DFT results

CaOCl, neutral Cl vacancy in a sheet, 24-atom cell / r2SCAN / net spin magnetisation per cell: 1 μ_B / max. atomic spin moment ms: 0.497 μ_B
In2SiO5 in #2, Mg at the In position (MgIn) (site 4 of 4), sublattice concentration 1/8 / r2SCAN / net spin magnetisation per cell: 1 μ_B / max. atomic spin moment ms: 0.163 μ_B